| Crystal | Symmetry | Case | expt. | Theory | Remark | Calculated band gap [eV] |
|---|---|---|---|---|---|---|
| Ti3VC2Si2 | Pm | - | - | optB88-vdW | - | 0.00 |
| orthorhombic magnesium silver telluride MgAgTe$_{2}$ | Amm2, No. 38 | - | - | HSE06 | doubtful: it relaxed to a cell whose proportions differ from the given one's by over 8% | 0.00 |
| MgScNO | P4/mmm | - | - | GGA-PBEsol | - | 0.78 |
| orthorhombic hafnium zirconium carbide HfZrC | Pmn2$_{1}$, No. 31 | - | - | optB86b-vdW | - | 0.00 |
| tetragonal CdGeBi$_{2}$ | I$\bar{4}$2d, No. 122 | - | - | HISS+SOC | - | 0.00 |
| Ni2In3 | P-3m1 | -1% biaxial strain in the (11-20) plane | - | MS0 | - | 0.00 |
| monoclinic CsHS | P2$_{1}$/m, No. 11 | - | - | HSEsol | - | 4.21 |
| fluorite-type Ga$_{2}$Pt | Fm$\bar{3}$m, No. 225 | +2% [001] uniaxial strain | unstrained Ga2Pt (CaF2 type, Fm-3m): band gap = 0 eV (a metal, no gap) | r²SCAN | - | 0.00 |
| hexagonal Ti$_{3}$Zr$_{3}$Ge$_{2}$Si | P$\bar{6}$2m, No. 189 | - | - | r²SCAN+SOC | - | 0.00 |
| SrH2CaO2BrCl | Cm | on the lattice of SrH2PbO2BrCl | - | GW (G0W0 from PBEsol) | - | 6.68 |
| tetragonal Rb$_{2}$AsOF$_{5}$ | I4mm, No. 107 | - | - | HSE06 | - | 5.47 |
| Al4PAs2Sb | P-4m2 | - | - | r²SCAN0 | - | 2.48 |
| monoclinic ScLaNa$_{2}$SeS$_{3}$ | Pm, No. 6 | - | - | PBEsol+SOC | - | 1.76 |
| rhombohedral barium titanium fluoride BaTiF$_{6}$ | R$\bar{3}$m, No. 166 | - | - | B3PW91 | - | 6.85 |
| orthorhombic Cs$_{2}$H$_{2}$FCl$_{3}$ | Fmm2, No. 42 | - | - | ωB97X | - | 10.45 |
| orthorhombic In$_{2}$SeMoO$_{8}$ | Cmmm, No. 65 | - | - | HISS | - | 2.71 |
| CdZn2O3 | P3m1 | - | - | EV93 | - | 0.41 |
| orthorhombic PbHf$_{2}$SiO$_{8}$ | Cmm2, No. 35 | - | - | HSE06 | - | 3.12 |
| monoclinic ordered Sn$_{0.2}$Ge$_{0.7}$Si$_{0.1}$ | Cm, No. 8 | - | - | AM05 | - | 0.00 |
| Ta2AlC | Cm | - | Ta2AlC (211 MAX phase, P63/mmc): band gap = 0 eV (a metal, no gap) | rev-vdW-DF2 | - | 0.00 |
| Hg3NBr3 | Pm | on the lattice of Hg3NI3 | - | r²SCAN | - | 0.66 |
| tetragonal In$_{4}$PAsBi$_{2}$ | P$\bar{4}$2m, No. 111 | - | - | HSE06 | - | 0.00 |
| tetragonal AlBN$_{2}$ | P$\bar{4}$m2, No. 115 | -1.5% [100] uniaxial strain | - | DD-RSH-CAM | - | 4.67 |
| tetragonal lithium bismuth sulfide Li$_{3}$BiS$_{4}$ | I$\bar{4}$2m, No. 121 | - | - | r²SCAN | - | 1.35 |
| B5N2As3 | R3m | at 3 GPa | - | HSE03 | doubtful | 0.23 |
| triclinic TiHf$_{2}$Se$_{3}$S$_{3}$ | P1, No. 1 | pressurized to 6 GPa | - | rVV10 | - | 0.00 |
| orthorhombic Hf$_{2}$N$_{2}$S | Immm, No. 71 | -3.6% [010] uniaxial strain | - | HLE17 | - | 2.49 |
| cubic InB$_{3}$N$_{4}$ | P$\bar{4}$3m, No. 215 | under biaxial strain of +2% in the (111) plane | - | GGA-PBEsol | - | 3.20 |
| InGa6P7 | R3m | +1% biaxial strain in the (0001) plane | - | HSE06 | - | 1.91 |
| trigonal AgYSeS | P3m1, No. 156 | (1+1) SL | - | HSE06 | - | 2.78 |
| tetragonal InSbTe$_{2}$ | P4/mmm, No. 123 | - | - | MS-B86bl | - | 0.00 |
| monoclinic lead zinc copper oxide Pb$_{4}$ZnCuO$_{6}$ | C2/m, No. 12 | at the lattice parameters of Ba$_{4}$ZnCuO$_{6}$ | - | AM05 | doubtful: the run may have ended in a false, metastable or unconverged electronic or spin state | 0.00 |